DFT results

* zinc-blende MgSe (space group F-43m), -1.5% biaxial strain in the (001) plane: DFT-PBEsol calculated minimum vertical band gap 2.518 eV; vs experiment: unstrained MgSe (zincblende, F-43m): band gap = 4.0 eV
* SnSi7 (space group Amm2), +1.5% uniaxial strain along [001]: DFT-HSE06 calculated minimum vertical band gap 0.956 eV
* AsP5 (space group Cm, no. 8): TASK calculated minimum vertical band gap 0.505 eV
* B1 magnesium monoxide, +1.5% [111] uniaxial strain: WC calculated minimum vertical band gap 4.463 eV; vs experiment: unstrained MgO (rock-salt, Fm-3m): band gap = 8.0 eV (approximate value)
* Cd5S3SeTe2Zn (space group Cm, no. 8), biaxially strained by -2% in the (010) plane: DFT-HSE06 calculated minimum vertical band gap 1.556 eV, ΔE vs. the undeformed cell 5.437 meV/atom, mean biaxial stress (tension positive) -1.526 GPa
* InLa2SbTe6 (space group Cm, no. 8): DFT (LDA) calculated minimum vertical band gap 0.709 eV
* Li4Se3S (space group P3m1), +3.6% shear strain between [0001] and [11-20]: DFT-r2SCAN calculated minimum vertical band gap 0.717 eV
* Cs4SiGeS6 (space group Cm): SCAN calculated minimum vertical band gap 2.901 eV
* Cd2GeSe4 (space group I-42m), +0.8% biaxial strain in the (001) plane: CAM-B3LYP+SOC calculated minimum vertical band gap 4.612 eV
* barium platinum oxide (Ba3PtO4) (space group I4/mmm, no. 139), biaxially strained by +1% in the (001) plane: DD-r²SCANH calculated minimum vertical band gap 3.736 eV
* scandium indium aluminum nitride (Sc2InAlN4) (space group P3m1, no. 156): SCAN+rVV10 calculated minimum vertical band gap 2.110 eV
* ScGaCO (space group R-3m), on the lattice of ScAlCO: MS0 calculated minimum vertical band gap 1.839 eV